cubic Hf3As4 (I-43d) was studied in HSE06, where its formation enthalpy equals -0.94 eV per atom.
Within PBEsol, monoclinic Sr2HgO2Cl2 (C2/m) is found to have a lowest zone-center optical phonon frequency (negative if imaginary) of 38.46 cm^-1, an average high-frequency dielectric constant of 3.616 and a directionally averaged long-wavelength refractive index of 1.901.
triclinic InGaAs2O8 (P-1) was studied in r2SCAN, where its theoretical energy gap equals 1.54 eV.
Within r2SCAN, tetragonal Sr2GaO3H (I4mm) is found to have a D_calc of 5.114 g/cc, a ⟨dNN⟩ of 2.169 angstrom, an a of 3.850 angstrom, a c of 12.88 angstrom and a ⟨d⟩ from the Ga site to its 5 NNs of 1.943 angstrom.
Within r2SCAN, trigonal Ga3AlP2Sb2 (P3m1) (+1% uniaxial strain along [11-20]) is found to have a density of states within about 0.2 eV of the Fermi energy of 0.024 states/eV per atom, a strain energy of 0.772 meV per atom and a uniaxial stress (tension positive) of 1.003 GPa.
Within PBEsol, cubic TiAuZn2 (F-43m) is found to have a K0 of 138 GPa.
Within LDA, orthorhombic Mg3TeS2 (Cmc2_1) is found to have a conduction-band effective mass of 0.21 m0.
tetragonal BaAu2P2 (I4/mmm) was studied in PBEsol, where its formation enthalpy equals -0.51 eV per atom.
Within r2SCAN, monoclinic TaNbSi3As (Cm) (on the lattice of TaNbAsP3) (remark: without LO-TO splitting) is found to have a highest Γ-point phonon frequency of 397 cm^-1.
Na4BrCl3 (Pm-3m) was studied in PET-MAD-S 1.6 (machine-learned potential), where its mean atomic volume equals 23.1 Å^3/atom.
monoclinic Mg2Ge4TeS2Se3 (Cm) was studied in LDA (remark: doubtful: it includes the strain energy of another functional's geometry), where its ΔE_mix vs. Cm Mg2Ge4S3Se3 and Cm Mg2Ge4Te3Se3 equals 6.597 meV per atom.
Within vdW-DF2, rhombohedral BaSrPBr (R3m) is found to have a mean atomic volume of 36.7 Å^3/atom.
monoclinic CrBiO4 (C2/c) was studied in HSE06 (remark: doubtful: it relaxed to a cell whose proportions differ from the given one's by over 8%), where its formation enthalpy equals -1.42 eV per atom.
monoclinic Lu2TaNbSe8 (P2) was studied in BEEF-vdW, where its directional harmonic mean hole mass ⟨1/mh*⟩⁻¹ equals 0.322 m0.
trigonal Mo3SSe3Te2 (P3m1) (on the lattice of Zr3SSe3Te2) was studied in HSE12s, where its theoretical energy gap equals 0.00 eV.
rhombohedral LiFeF6 (R-3) (+1.8% shear strain between [0001] and [11-20]) was studied in HSE06, where its total magnetic moment per atom equals 0.38 μB per atom.